Computed values

DFT (r2SCAN) run on aluminum arsenide (space group F-43m), sheared along [11-2] on the (111) plane with hydrostatic pressure held at 8 GPa, remaining stresses relaxed, stress and strain referenced to the hydrostatically compressed crystal finished: strain along the plane normal under 42% shear = -2.9 %
DFT (r2SCAN) run on titanium aluminide (space group P4/mmm), CuAu-type (L1_0), balanced biaxial tension within (001), zero stress normal to the plane (remark: run without spin, though a magnetic state lies lower at the highest stress; past the first instability in r2SCAN) finished: εzz at εxx = εyy = 8% = -9.6 %, εzz at εxx = εyy = 9% = -11.3 %, εzz at εxx = εyy = 10% = -13.9 %
DFT (PBEsol) run on nickel (space group Fm-3m), (001)[110] shear loading, all other σij = 0 finished: strain along the plane normal under 1.4% shear = 0.1 %, strain along the plane normal under 3.5% shear = 0.3 %, strain along the plane normal under 7% shear = 1.1 %, strain along the plane normal under 10.5% shear = 2.3 %, strain along the plane normal under 14% shear = 3.7 %